r2SCAN+rVV10 run on PaCBr (space group C2/m) finished: absolute local spin moment on Pa including SOC = 0.35 μB
r2SCAN+rVV10 run on K3BiPu2S6 (space group C2/m) finished: absolute local spin moment on Pu including SOC = 4.56 μB
DFT (r2SCAN) run on Eu1 O6 Sr2 U1 (space group P2₁/c) finished: absolute local spin moment on Eu including SOC = 6.18 μB, absolute local spin moment on U including SOC = 0.52 μB
r2SCAN+rVV10 run on Ag2 Cl8 Na1 Sn1 (space group P2/m) finished: absolute local spin moment on Ag including SOC = 0.21 μB
DFT (r2SCAN) run on Sb1 V1 Zr1 (space group I4/mmm) finished: absolute local spin moment on V including SOC = 1.61 μB
DFT (r2SCAN) run on Pd1 Pt1 Ti2 (space group P4/mmm) finished: absolute local spin moment on Ti including SOC = 0.64 μB
DFT (r2SCAN) run on Ca2 Hf1 N4 U1 (space group P2/m) finished: absolute local spin moment on U including SOC = 1.18 μB, total spin mag. moment incl. SO coupling = 1.65 μB per formula unit
r2SCAN+U run on MnPaNpO6 (space group P21/c) finished: absolute local spin moment on Mn including SOC = 3.98 μB, absolute local spin moment on Np including SOC = 1.69 μB